Q: What does rev-vdW-DF2 give for a MgBr₂ bilayer with antiparallel layers shifting laterally from AbC AcB to AbC BaC stacking order (sites lettered from the bottom, anions in capitals) (remark: the same calculation in r2SCAN+rVV10 missed its lab check; sensitive to the choice of valence shells)?
A: The domain wall (DW) width (shear type, Frenkel-Kontorova estimate) is 3.54 nm.